First-principles data

Rb2AcOsO6 (Fm-3m, #225) by DFT (r2SCAN) => shortest Os–O distance 1.88 Å, shortest Ac–O distance 2.47 Å, shortest Rb–O distance 3.09 Å
VMnP2 (Pmc21, #26) by DFT (r2SCAN) => shortest Mn–P distance 2.35 Å, shortest V–P distance 2.40 Å
SrLaMgTaO6 (F-43m) by DFT (r2SCAN) => shortest Ta–O distance 1.97 Å, shortest Mg–O distance 2.01 Å, shortest La–O distance 2.81 Å, shortest Sr–O distance 2.81 Å
C6H10CoO6 (C2/c, #15) by r²SCAN+U+rVV10 => shortest H–O distance 0.99 Å, shortest H–C distance 1.08 Å, shortest C–O distance 1.26 Å, shortest Co–O distance 2.06 Å
LaHf2Pd9 (P4/mmm, #123) by DFT (r2SCAN) => shortest Hf–Pd distance 2.77 Å, dNN(Pd–Pd) 2.80 Å, shortest La–Pd distance 2.87 Å
Ba3MnMo2O9 (C2, #5) by r²SCAN+U => shortest Mo–O distance 1.87 Å, shortest Mn–O distance 2.13 Å, shortest Ba–O distance 2.82 Å
Sr8Co3N8 (C2/m, #12) by DFT (r2SCAN) => shortest Co–N distance 1.77 Å, shortest Sr–N distance 2.53 Å
CsAgHgSe2 (Cmme, #67) by r²SCAN+rVV10 => shortest Ag–Se distance 2.47 Å, shortest Hg–Se distance 2.73 Å, shortest Cs–Se distance 3.67 Å
HfZrCoAs (P21/m, #11) by DFT (r2SCAN) => shortest Co–As distance 2.44 Å, shortest Hf–Co distance 2.64 Å, shortest Zr–Co distance 2.64 Å
SrLa4P5 (Immm, #71) by r²SCAN+rVV10 => shortest La–P distance 2.95 Å, shortest Sr–P distance 3.03 Å
CuBr-IV by r²SCAN+rVV10 => shortest Cu–Br distance 2.49 Å
Zr3Co3Ga (Cmcm, #63) by DFT (r2SCAN) => dNN(Co–Co) 2.34 Å, shortest Co–Ga distance 2.45 Å, shortest Zr–Co distance 2.47 Å